Relaxed structures from a DFT study of these cases:
- interstitial Cl in IrSi (Pnma)
- a neutral Ir vacancy in IrSi (Pnma)
- Cl trapped at a vacancy of Ir in IrSi (Pnma)
- a neutral Si vacancy in IrSi (Pnma)
- Cl trapped at a vacancy of Si in IrSi (Pnma)
- Cl migration by the interstitial mechanism in IrSi (Pnma)

They can include metastable forms, forms that only their symmetry keeps from distorting, and reference structures, such as a clean host or a free molecule. Many lattices were held, and may come from another functional. Learned potentials proposed many of the starting structures, and made any amorphous part.

A supercell (1 Cl, 48 Ir and 48 Si atoms), relaxed in r2SCAN:
97
Lattice="0 9.7849 6.2728 0 -9.7849 6.2728 11.097 0 6.2728" pbc="T T T"
Ir 0.013 0.999 1.322
Si 1.009 0.887 3.508
Si 1.015 4.011 3.476
Si 0.987 -2.449 3.578
Ir 2.772 -4.169 4.344
Ir 2.792 -0.701 4.337
Ir 2.77 2.45 4.438
Ir 0.015 -0.693 4.937
Ir 5.579 -0.744 4.978
Ir 5.547 2.425 5
Si 3.869 -2.425 5.614
Si 3.81 -5.699 5.86
Si 3.793 0.801 5.885
Si 9.281 0.865 5.912
Si 3.842 3.944 5.988
Si 1.749 -4.19 6.545
Si 1.781 -7.299 6.624
Si 1.75 -0.816 6.602
Si 7.308 2.423 6.647
Si 7.295 -0.805 6.704
Si 1.781 2.403 6.678
Si 1.766 5.651 6.725
Ir 0.018 -5.7 7.535
Ir 5.569 -5.723 7.554
Ir 5.528 -2.444 7.56
Ir 0.001 0.749 7.566
Ir 5.561 0.838 7.564
Ir 0.016 4.01 7.561
Ir 5.582 4.037 7.565
Ir 2.79 -2.547 7.77
Ir 2.811 -5.718 8.096
Ir 2.787 0.769 8.098
Ir 8.327 0.844 8.134
Ir 2.804 4.007 8.135
Ir 8.315 4.035 8.111
Ir 2.735 7.325 8.071
Ir 2.812 -8.807 8.156
Ir 8.304 -2.43 8.151
Si 4.561 -4.109 8.992
Si 10.095 -4.102 8.968
Si 4.576 -0.771 9.018
Si 10.115 -0.778 8.959
Si 4.554 2.427 9.024
Si 4.55 5.696 8.977
Si 4.552 9.001 8.953
Si 4.573 -7.306 9.054
Si 10.057 2.481 9.059
Si 1.013 4.018 9.741
Si 6.585 -8.948 9.798
Si 6.551 -5.715 9.81
Si 6.555 -2.432 9.84
Si 6.572 0.815 9.824
Si 0.993 0.853 9.752
Si 6.552 4.077 9.79
Si 6.539 7.343 9.829
Si 2.332 -2.416 9.941
Cl 0.225 -2.335 10.192
Ir 8.31 -7.341 10.693
Ir 8.31 -4.136 10.664
Ir 8.355 -0.8 10.732
Ir 2.771 2.443 10.681
Ir 8.297 2.495 10.685
Ir 8.319 5.712 10.735
Ir 8.362 8.99 10.679
Ir 2.766 -4.433 10.751
Ir 2.808 -0.424 10.775
Ir 11.079 -7.329 11.249
Ir 11.08 -4.232 11.188
Ir 5.52 -4.082 11.242
Ir 5.578 -0.79 11.281
Ir 5.547 2.464 11.259
Ir 11.073 2.464 11.287
Ir 11.062 5.461 11.34
Ir 5.553 5.66 11.255
Ir 0.011 -0.481 11.474
Si 9.303 -5.73 12.139
Si 9.346 -2.488 12.06
Si 3.771 -2.417 12.116
Si 9.308 0.851 12.127
Si 9.288 4.064 12.185
Si 9.275 7.359 12.211
Si 3.876 0.97 12.283
Si 7.279 -4.139 12.866
Si 7.303 2.516 12.885
Si 7.353 -0.821 13.018
Si 7.298 5.725 12.977
Si 1.777 -0.716 13.075
Ir 11.051 -2.608 13.69
Ir 5.529 -2.457 13.843
Ir 11.07 7.311 13.823
Ir 5.606 0.893 13.861
Ir 8.295 -2.644 14.382
Ir 8.33 1.013 14.384
Ir 8.33 4.074 14.395
Si 9.694 -0.82 14.921
Si 9.958 -4.208 15.241
Si 10.101 2.439 15.289

A supercell (1 Cl, 48 Ir and 48 Si atoms), relaxed in r2SCAN:
97
Lattice="0 9.7849 6.2728 0 -9.7849 6.2728 11.097 0 6.2728" pbc="T T T"
Ir 0.006 1.003 1.352
Si 1.007 0.861 3.535
Si 1.041 4.002 3.489
Si 0.963 -2.461 3.59
Ir 2.793 -4.067 4.404
Ir 2.741 -0.814 4.403
Ir 2.783 2.397 4.439
Ir 0.006 -4.26 4.934
Ir 5.525 -0.822 4.978
Ir 5.538 2.376 5.017
Ir 0.099 5.527 5.034
Si 3.824 -5.692 5.823
Si 3.785 -2.425 5.859
Si 3.764 0.75 5.897
Si 9.286 0.901 5.966
Si 3.841 3.93 5.976
Si 1.795 -7.309 6.625
Si 1.808 -4.145 6.609
Si 1.674 -0.88 6.691
Si 7.314 -0.827 6.675
Si 1.793 2.405 6.669
Si 7.268 2.433 6.722
Si 1.819 5.62 6.72
Si 1.763 9.037 6.81
Ir 0.027 -5.724 7.547
Ir 5.564 -5.661 7.521
Ir 5.559 -2.435 7.568
Ir 5.533 0.706 7.576
Ir 0.035 4.029 7.558
Ir 5.576 4.105 7.575
Ir 0.012 7.252 7.563
Ir 2.813 -5.732 8.086
Ir 2.776 -2.529 8.124
Ir 8.344 -2.442 8.143
Ir 2.742 0.728 8.103
Ir 8.316 4.099 8.145
Ir 2.754 7.308 8.079
Ir 2.795 -8.847 8.159
Ir 8.309 0.815 8.15
Ir 2.828 3.995 8.155
Si 4.575 -7.321 9.011
Si 4.566 -4.078 9.004
Si 10.107 -4.126 9.001
Si 10.129 -0.794 8.957
Si 4.577 2.402 8.98
Si 4.551 5.745 9.001
Si 4.499 8.96 8.983
Si 4.501 -0.856 9.06
Si 10.05 2.499 9.069
Si 6.538 -8.98 9.793
Si 6.528 -5.745 9.798
Si 6.595 -2.446 9.839
Si 6.543 0.785 9.818
Si 0.997 0.894 9.762
Si 1.052 4.025 9.758
Si 6.519 4.128 9.841
Si 6.614 7.39 9.756
Si 1.676 -2.562 10.31
Ir 8.319 -4.226 10.649
Ir 8.287 -7.341 10.727
Ir 2.862 -4.426 10.702
Ir 8.338 -0.773 10.728
Ir 2.78 2.42 10.669
Ir 8.275 2.547 10.668
Ir 8.373 5.791 10.717
Ir 8.301 9.107 10.686
Ir 2.74 -0.578 10.764
Ir 5.551 -4.091 11.226
Ir 5.526 2.423 11.244
Ir 5.576 5.832 11.243
Ir 11.074 -7.319 11.274
Ir 5.54 -0.823 11.271
Ir 11.074 -0.705 11.257
Ir 11.071 2.464 11.275
Si 9.337 -2.522 11.971
Si 3.768 -2.465 12.083
Si 9.281 0.914 12.094
Si 9.31 -5.749 12.189
Si 3.826 0.89 12.24
Si 9.333 4.121 12.154
Si 9.391 7.408 12.158
Si 7.276 -4.163 12.837
Si 7.267 2.574 12.851
Si 7.332 5.762 12.932
Si 7.323 -0.81 12.988
Ir 11.088 -2.724 13.598
Ir 5.549 -2.436 13.814
Ir 11.045 0.956 13.802
Ir 5.565 0.804 13.851
Ir 8.34 -2.685 14.299
Ir 8.27 1.13 14.384
Ir 8.324 4.107 14.376
Si 9.544 -0.721 14.584
Si 10.091 -4.187 15.329
Si 10.068 2.504 15.335
Cl 10.911 -1.75 15.872
Ir 11.072 -0.475 17.785

A supercell (1 Cl, 47 Ir and 48 Si atoms), relaxed in r2SCAN:
96
Lattice="0 9.7849 6.2728 0 -9.7849 6.2728 11.097 0 6.2728" pbc="T T T"
Si 1.044 -2.517 3.551
Si 1.045 4.147 3.55
Si 1.303 0.816 3.831
Ir 2.783 -4.119 4.436
Ir 2.803 -0.979 4.432
Ir 2.803 2.61 4.432
Ir 0.004 -4.146 4.991
Ir 0.027 -0.859 4.979
Ir 5.547 -0.887 4.978
Ir 0.027 2.49 4.979
Ir 5.547 2.517 4.978
Ir 0.004 5.776 4.991
Si 3.77 0.815 5.791
Si 3.778 -5.757 5.885
Si 3.808 -2.516 5.921
Si 3.808 4.146 5.921
Si 7.301 -0.877 6.636
Si 7.301 2.507 6.636
Si 1.738 -7.343 6.706
Si 1.793 -4.093 6.664
Si 1.8 -0.845 6.685
Si 1.8 2.475 6.685
Si 1.793 5.723 6.664
Ir 5.563 -5.705 7.544
Ir 5.504 0.814 7.54
Ir 0.029 -5.634 7.561
Ir 0.028 -2.457 7.553
Ir 5.573 -2.465 7.561
Ir 0.028 4.088 7.553
Ir 5.573 4.095 7.561
Ir 0.029 7.264 7.561
Ir 8.232 0.815 7.933
Ir 2.799 -5.706 8.13
Ir 2.801 -2.487 8.138
Ir 8.339 -2.482 8.131
Ir 2.743 0.815 8.086
Cl 10.566 0.816 8.055
Ir 2.801 4.117 8.138
Ir 8.339 4.112 8.13
Ir 2.799 7.336 8.13
Ir 2.74 -8.97 8.166
Si 4.562 -7.33 9.01
Si 4.548 -4.081 9.012
Si 10.096 -4.133 9.038
Si 4.527 -0.809 8.992
Si 4.527 2.439 8.992
Si 4.548 5.712 9.012
Si 4.562 8.96 9.01
Si 10.098 -1.104 9.131
Si 10.099 2.735 9.131
Si 6.536 -5.66 9.766
Si 1.033 -2.418 9.8
Si 6.547 -2.427 9.806
Si 0.979 0.815 9.81
Si 6.54 0.815 9.764
Si 1.033 4.048 9.8
Si 6.547 4.057 9.805
Si 6.536 7.291 9.766
Si 6.578 -8.97 9.875
Ir 8.297 -7.145 10.629
Ir 8.297 8.775 10.629
Ir 8.316 -4.08 10.692
Ir 2.783 -4.036 10.709
Ir 2.756 -0.785 10.694
Ir 8.318 -0.796 10.683
Ir 2.756 2.415 10.693
Ir 8.318 2.427 10.683
Ir 8.316 5.71 10.692
Ir 11.062 -7.326 11.286
Ir 5.543 -4.056 11.252
Ir 5.546 -0.793 11.256
Ir 5.546 2.423 11.256
Ir 5.543 5.686 11.252
Si 9.152 -8.97 11.847
Si 9.329 -2.457 12.145
Si 9.343 0.815 12.142
Si 9.328 4.087 12.145
Si 9.351 -5.688 12.181
Si 3.778 -2.398 12.157
Si 3.777 0.815 12.183
Si 9.352 7.317 12.181
Si 7.312 -4.069 12.913
Si 7.312 5.7 12.914
Si 1.737 -0.812 12.978
Si 7.319 -0.812 12.958
Si 7.319 2.442 12.958
Ir 5.563 -2.449 13.816
Ir 11.082 0.815 13.819
Ir 5.55 0.815 13.853
Ir 8.336 -2.49 14.362
Ir 8.315 0.815 14.427
Ir 8.336 4.12 14.363
Si 10.096 -4.021 15.31
Si 10.074 -0.817 15.253
Si 10.074 2.447 15.253
Ir 11.062 -0.829 17.559

A supercell (1 Cl, 47 Ir and 48 Si atoms), relaxed in r2SCAN:
96
Lattice="0 9.7849 6.2728 0 -9.7849 6.2728 11.097 0 6.2728" pbc="T T T"
Cl 0.478 0.815 1.989
Si 1.01 -2.508 3.465
Si 1.01 4.138 3.465
Si 1.128 0.815 4.18
Ir 2.776 -4.065 4.405
Ir 2.764 -0.946 4.39
Ir 2.764 2.577 4.391
Ir 0.006 -7.344 5.021
Ir 5.533 -0.81 4.982
Ir 5.533 2.44 4.982
Si 3.761 0.815 5.802
Si 3.827 -5.677 5.856
Si 3.813 -2.477 5.901
Si 3.813 4.108 5.901
Si 9.438 0.816 5.969
Si 1.843 -7.203 6.591
Si 1.76 -4.061 6.62
Si 1.76 5.691 6.619
Si 1.773 -0.872 6.696
Si 7.319 -0.784 6.682
Si 7.318 2.414 6.681
Si 1.773 2.502 6.698
Ir 0.002 -5.64 7.534
Ir 0.006 0.814 7.518
Ir 5.564 0.815 7.538
Ir 0.002 7.27 7.533
Ir 5.574 -5.706 7.551
Ir 0 -2.467 7.577
Ir 5.57 -2.441 7.569
Ir 0 4.098 7.578
Ir 5.57 4.071 7.569
Ir 2.731 -8.97 7.976
Ir 2.805 -5.632 8.097
Ir 2.796 -2.515 8.107
Ir 8.313 -2.448 8.122
Ir 2.773 0.814 8.079
Ir 2.797 4.146 8.108
Ir 8.313 4.077 8.122
Ir 2.805 7.261 8.097
Ir 8.419 0.815 8.187
Si 4.54 -7.315 8.995
Si 4.579 -4.079 9.016
Si 10.055 -4.095 9.023
Si 10.022 -0.916 9.009
Si 4.553 -0.811 8.99
Si 4.553 2.44 8.989
Si 10.023 2.545 9.009
Si 4.579 5.709 9.016
Si 4.54 8.945 8.995
Si 6.531 -8.97 9.784
Si 6.565 -5.733 9.815
Si 1.01 -2.464 9.784
Si 6.544 -2.45 9.823
Si 1.039 0.815 9.815
Si 6.566 0.815 9.804
Si 1.01 4.094 9.785
Si 6.544 4.08 9.823
Si 6.565 7.363 9.815
Ir 2.77 -0.908 10.629
Ir 2.77 2.538 10.628
Ir 8.316 -7.429 10.708
Ir 2.776 -4.09 10.678
Ir 8.304 -4.102 10.711
Ir 8.3 -0.849 10.72
Ir 8.3 2.479 10.72
Ir 8.304 5.731 10.71
Ir 8.316 9.06 10.708
Ir 11.072 -4.093 11.247
Ir 11.072 5.723 11.247
Ir 5.553 -4.106 11.265
Ir 11.076 -1.029 11.28
Ir 0.006 -0.811 11.294
Ir 5.53 -0.797 11.257
Ir 5.53 2.428 11.257
Ir 11.076 2.659 11.28
Ir 5.553 5.735 11.264
Si 3.742 0.815 12.048
Si 9.316 -5.754 12.139
Si 3.828 -2.478 12.128
Si 9.355 0.815 12.103
Si 9.316 7.384 12.138
Si 9.285 -2.484 12.182
Si 9.285 4.114 12.182
Si 1.844 -0.952 12.864
Si 7.303 -0.806 12.942
Si 7.303 2.436 12.943
Si 7.318 -4.077 12.958
Si 7.317 5.707 12.957
Ir 5.574 -2.448 13.824
Ir 5.502 0.815 13.839
Ir 8.329 -2.422 14.42
Ir 8.316 0.815 14.377
Ir 8.329 4.053 14.42
Si 10.054 -4.06 15.295
Si 10.088 -0.79 15.28
Si 10.088 2.42 15.279

A supercell (1 Cl, 48 Ir and 47 Si atoms), relaxed in r2SCAN:
96
Lattice="0 9.7849 6.2728 0 -9.7849 6.2728 11.097 0 6.2728" pbc="T T T"
Ir 0.014 0.864 1.289
Si 1.014 -2.394 3.502
Si 1.008 0.777 3.509
Cl 1.181 4.077 3.538
Ir 2.763 -3.993 4.402
Ir 2.768 -0.825 4.409
Ir 2.764 2.252 4.488
Ir 5.542 -0.824 4.999
Ir 5.545 2.484 4.98
Si 3.712 4.077 5.82
Si 3.81 -2.444 5.882
Si 3.818 0.757 5.908
Si 9.302 0.81 5.867
Si 1.764 -7.367 6.618
Si 1.765 -4.051 6.619
Si 7.316 2.465 6.647
Si 1.781 -0.855 6.656
Si 7.303 -0.821 6.695
Si 1.753 2.408 6.728
Si 1.755 5.746 6.729
Ir 0.023 4.077 7.516
Ir 5.532 4.077 7.542
Ir 5.551 -5.708 7.558
Ir 0.015 -2.497 7.562
Ir 5.565 -2.491 7.569
Ir 0 0.692 7.595
Ir 5.57 0.83 7.561
Ir 0.001 7.463 7.596
Ir 2.798 -5.71 8.009
Ir 2.799 -8.938 8.119
Ir 2.799 -2.478 8.119
Ir 8.324 -2.464 8.127
Ir 2.789 0.756 8.11
Ir 8.323 0.842 8.122
Ir 2.76 4.075 8.129
Ir 8.331 4.077 8.114
Ir 2.789 7.398 8.111
Si 4.541 -7.333 9.035
Si 4.54 -4.084 9.034
Si 10.117 -4.053 8.967
Si 4.567 -0.832 9.003
Si 10.043 -0.772 9.029
Si 4.525 2.45 8.994
Si 10.016 2.42 9.008
Si 4.524 5.704 8.994
Si 4.567 8.985 9.004
Si 6.555 -8.956 9.828
Si 6.586 -5.708 9.789
Si 6.554 -2.462 9.828
Si 1.008 -2.41 9.782
Si 1.014 0.762 9.774
Si 6.541 0.825 9.81
Si 0.986 4.076 9.841
Si 6.542 4.077 9.783
Si 6.542 7.328 9.81
Ir 8.332 -7.33 10.687
Ir 8.332 -4.086 10.687
Ir 2.768 -0.807 10.681
Ir 8.296 -0.793 10.707
Ir 2.763 2.361 10.675
Ir 8.3 2.459 10.702
Ir 8.3 5.695 10.703
Ir 8.296 8.944 10.707
Ir 2.764 -3.882 10.761
Ir 11.095 -7.445 11.217
Ir 11.095 -3.973 11.218
Ir 5.544 -4.116 11.252
Ir 5.542 -0.809 11.272
Ir 11.072 -0.813 11.268
Ir 5.535 2.462 11.252
Ir 5.535 5.692 11.252
Ir 11.02 2.238 11.378
Ir 11.02 5.915 11.379
Si 9.369 -5.708 12.11
Si 9.302 -2.443 12.141
Si 3.769 4.076 12.061
Si 9.396 4.077 12.113
Si 3.818 -2.388 12.182
Si 3.811 0.812 12.155
Si 9.298 0.799 12.177
Si 9.299 7.355 12.179
Si 7.315 -4.096 12.919
Si 1.781 -0.777 12.929
Si 7.315 2.466 12.942
Si 7.314 5.688 12.942
Si 7.303 -0.811 12.968
Ir 11.081 -5.71 13.747
Ir 5.571 -2.461 13.834
Ir 5.565 0.859 13.842
Ir 8.323 -2.475 14.395
Ir 8.324 0.831 14.399
Ir 8.353 4.077 14.377
Si 10.117 2.422 15.239
Si 10.016 -4.052 15.281
Si 10.044 -0.86 15.301
Ir 11.072 -0.819 17.541
